Calculated properties

Crystal  Symmetry  Method  Formation energy from the elements [eV per atom]  measured
aluminum chromium fluoride AlCrF6  R-3  r2SCAN  -3.48  -
Li3BaCaPN4  P2_1  r2SCAN  -0.96  -
silver mercury indium sulfide AgHg2InS4  I-42m  r2SCAN  -0.39  -
Au2Si9O19  Cmcm  HSE06  -2.59  -
molybdenum mononitride  Pm-3m  r2SCAN  -0.44  MoN (phase not stated): formation enthalpy = -17 kcal/mol
rhenium aluminum germanide ReAlGe  P4/nmm  r2SCAN  -0.23  -
Na2Th2Ir5Si5  Amm2  r2SCAN+rVV10  -0.86  -
CaPt2Sn3  Pn-3m  PBEsol  -0.69  -
Zr8O3N6  R-3m  r2SCAN  -2.29  -
Cd2ZnSe3  Cc  HSE06  -0.79  -
lanthanum gallium garnet  Ia-3d  r2SCAN  -2.75  -
lithium scandium iridium antimonide LiScIrSb  F-43m  HSE06  -0.96  -
In14N9  I-4m2  r2SCAN+rVV10  -0.08  -
intermetallic Mg4Ru3Pt9  Pm-3m  r2SCAN  -0.44  -
Ac10N9H  P4/m  r2SCAN+rVV10  -1.28  -
Ni2SiAs  P2_1/c  r2SCAN  -0.34  -